Simulation summary

r2SCAN run on Ti3Mn2Co (P4/mmm) finished: permittivity at 633 nm (ε1) = 9.2, permittivity at 633 nm (ε2) = 24
r2SCAN run on Ba3Sr3Pd4 (Amm2, No. 38) finished: permittivity at 633 nm (ε1) = 1.8, permittivity at 633 nm (ε2) = 14
r2SCAN run on Mg6In2N (Fm-3m, No. 225) finished: permittivity at 633 nm (ε1) = -5.0, permittivity at 633 nm (ε2) = 20
r2SCAN run on Ca2Mg3Cu2Ga (Cm, No. 8) finished: permittivity at 633 nm (ε1) = -14, permittivity at 633 nm (ε2) = 15
r2SCAN run on Pd3PtAu2 (P4/mmm, No. 123) finished: permittivity at 633 nm (ε1) = -13, permittivity at 633 nm (ε2) = 18
r2SCAN run on Y3NiRh2In3 (P-62m) finished: permittivity at 633 nm (ε1) = 1.7, permittivity at 633 nm (ε2) = 16
r2SCAN run on Rh4Ir4Pt5 (I4/m) finished: permittivity at 633 nm (ε1) = -31, permittivity at 633 nm (ε2) = 30
r2SCAN run on Ti2VMo3 (Cmmm, No. 65) finished: permittivity at 633 nm (ε1) = -0.71, permittivity at 633 nm (ε2) = 23
r2SCAN run on Mg2ZnGa8 (P4/mmm, No. 123) finished: permittivity at 633 nm (ε1) = -41, permittivity at 633 nm (ε2) = 28
r2SCAN run on TbAl (Pbcm) finished: permittivity at 633 nm (ε1) = -2.6, permittivity at 633 nm (ε2) = 20
r2SCAN run on Ni3Pd2Se8 (C2/m, No. 12) finished: permittivity at 633 nm (ε1) = -3.6, permittivity at 633 nm (ε2) = 19
r2SCAN run on ScIr4B4 (P42/nmc) finished: permittivity at 633 nm (ε1) = 6.5, permittivity at 633 nm (ε2) = 22
r2SCAN run on Zr5InPb3 (P6_3/mcm, No. 193) finished: permittivity at 633 nm (ε1) = 3.0, permittivity at 633 nm (ε2) = 20
r2SCAN run on Hf5Ni2Pt (Ibam, No. 72) finished: permittivity at 633 nm (ε1) = -3.1, permittivity at 633 nm (ε2) = 22
r2SCAN run on YMg2Sn3 (Cmmm, No. 65) finished: permittivity at 633 nm (ε1) = -11, permittivity at 633 nm (ε2) = 18
r2SCAN run on MnSnS2 (R-3m) finished: permittivity at 633 nm (ε1) = -2.5, permittivity at 633 nm (ε2) = 12
r2SCAN run on K2Mg5In3 (I4/mmm) finished: permittivity at 633 nm (ε1) = -8.6, permittivity at 633 nm (ε2) = 24
r2SCAN run on BaPd2Ge (Cmcm, No. 63) finished: permittivity at 633 nm (ε1) = 1.9, permittivity at 633 nm (ε2) = 11
r2SCAN run on La2Ag3In4Ga (P-4m2, No. 115) finished: permittivity at 633 nm (ε1) = -3.4, permittivity at 633 nm (ε2) = 17
r2SCAN run on Ag5Ge (Cmmm, No. 65) finished: permittivity at 633 nm (ε1) = -14, permittivity at 633 nm (ε2) = 14
r2SCAN run on Sc4Ag2GaAl (R-3m, No. 166) finished: permittivity at 633 nm (ε1) = 1.1, permittivity at 633 nm (ε2) = 16
r2SCAN run on Sc2CrCo3 (P6_3/mmc, No. 194) finished: permittivity at 633 nm (ε1) = -2.5, permittivity at 633 nm (ε2) = 25
r2SCAN run on Mo2Ni6Ir (Fmmm, No. 69) finished: permittivity at 633 nm (ε1) = -4.8, permittivity at 633 nm (ε2) = 33
r2SCAN run on NbPd12Zn3 (P4/mmm, No. 123) finished: permittivity at 633 nm (ε1) = -9.8, permittivity at 633 nm (ε2) = 29